Simulation summary

hybrid DFT (HSE06) gives SrCu₂(BO₃)₂ in I4̄2m a computed minimum direct energy gap of 3.98 eV.

hybrid DFT (HSE06) gives Rb₂Ag₂USe₄ in C2/m a computed minimum direct energy gap of 2.09 eV.

GW (G0W0 from r2SCAN) gives BaAu₂GeSe₃S in P1 a computed minimum direct energy gap of 1.63 eV, a Z_VBM of 0.78, a Z(CBM) of 0.80 and a computed Eg^SOC of 1.57 eV.

hybrid DFT (HSE06) predicts that Cs₂CdSnCl₆ in Fm3̄m has a computed minimum direct energy gap of 3.41 eV, a computed Eg^SOC of 2.57 eV and a computed minimum direct band gap with spin-orbit coupling of 3.39 eV.

hybrid DFT (HSE06) gives Y₂Ag₃ScTe₆ in C2/m a computed minimum direct energy gap of 1.65 eV, a computed Eg^SOC of 0.93 eV and a computed minimum direct band gap with spin-orbit coupling of 1.41 eV.

r2SCAN+U predicts that MgGe2VO6 in P21/c has a computed minimum direct energy gap of 0.51 eV.

hybrid DFT (HSE06) gives TlCu₂SnCl₈ in P1̄ a computed minimum direct energy gap of 1.05 eV and a computed Eg^SOC of 1.02 eV.

hybrid DFT (HSE06) predicts that Yb₂O₂(CO₃) in Cmcm has a computed minimum direct energy gap of 4.71 eV.

hybrid DFT (HSE06) predicts that Cs₃InO₃ in C2/m has a computed minimum direct energy gap of 3.70 eV and a computed Eg^SOC of 3.68 eV.

hybrid DFT (HSE06) gives W3Te2Se4 in P3m1 a computed minimum direct energy gap of 1.09 eV, a computed Eg^SOC of 0.76 eV and a computed minimum direct band gap with spin-orbit coupling of 0.76 eV.

hybrid DFT (HSE06) gives InNbO4 in Cmmm a computed minimum direct energy gap of 3.58 eV and a computed Eg^SOC of 3.58 eV.

hybrid DFT (HSE06) predicts that AgScSnS₃ in Cmcm has a computed minimum direct energy gap of 2.06 eV, a computed Eg^SOC of 1.61 eV and a computed minimum direct band gap with spin-orbit coupling of 2.01 eV.